Simulation summary

reaction Rh(acac)3* → Rh(CH3C(O)CHC(CH2)O)(acac)2* + H* on Rh(111) precovered with 15.9 Si per nm², 1.57 nm² cell, acac: acetylacetonate
functional: harmonic transition-state theory on RPBE//rev-vdW-DF2
remark: the reactant is unbound in this method, so this means little
log10 of the forward rate constant in s⁻¹ (200 °C): -12.5
log10 of the forward rate constant in s⁻¹ (300 °C): -8.4
log10 of the forward rate constant in s⁻¹ (400 °C): -5.4

step acac + O → CH3C(O)CHC(CH2)O + OH with all species adsorbed on ruthenium (10-15), acac: acetylacetonate
functional: harmonic transition-state theory on optB88-vdW//rev-vdW-DF2
remark: the same calculation in rev-vdW-DF2 missed its lab check on barriers
log10 of the forward rate constant in s⁻¹ (200 °C, per site at unit coverages): -1.0
log10 of the forward rate constant in s⁻¹ (300 °C, per site at unit coverages): 1.3
log10 of the forward rate constant in s⁻¹ (400 °C, per site at unit coverages): 3.0
log10 of the backward rate constant in s⁻¹ (300 °C, per site at unit coverages): 2.3

conversion of adsorbed CH3NCH2 and adsorbed oxygen into adsorbed CH3NCH and adsorbed OH on Mo(111)
functional: harmonic transition-state theory on RPBE//rev-vdW-DF2
log10 of the forward rate constant in s⁻¹ (200 °C, per site at unit coverages): 5.1
log10 of the forward rate constant in s⁻¹ (300 °C, per site at unit coverages): 6.5
log10 of the forward rate constant in s⁻¹ (400 °C, per site at unit coverages): 7.5
log10 of the backward rate constant in s⁻¹ (300 °C, per site at unit coverages): 9.0

cyclo[CH2CH2CH2CH2CH2CH2CH2CH2]_ads → cyclo[CH2CH2CH2CH2CH2CH2CH2CH]_ads + H_ads at the iridium (211) surface
functional: harmonic transition-state theory on optB88-vdW//rev-vdW-DF2
remark: the same calculation in rev-vdW-DF2 missed its lab check on barriers
log10 of the forward rate constant in s⁻¹ (200 °C): 9.6
log10 of the forward rate constant in s⁻¹ (300 °C): 10.2
log10 of the forward rate constant in s⁻¹ (400 °C): 10.6
log10 of the backward rate constant in s⁻¹ (300 °C, per site at unit coverages): 4.7
log10 of the reaction probability per collision from the gas (300 °C): 0.0

SiClF* → SiCl* + F* on Ni/Si-terminated NiSi(111)
functional: harmonic transition-state theory on optB88-vdW//rev-vdW-DF2
remark: the same calculation in rev-vdW-DF2 missed its lab check on barriers; the surface itself rearranges
log10 of the forward rate constant in s⁻¹ (200 °C): 6.7
log10 of the forward rate constant in s⁻¹ (300 °C): 7.7
log10 of the forward rate constant in s⁻¹ (400 °C): 8.4
log10 of the backward rate constant in s⁻¹ (300 °C, per site at unit coverages): 2.0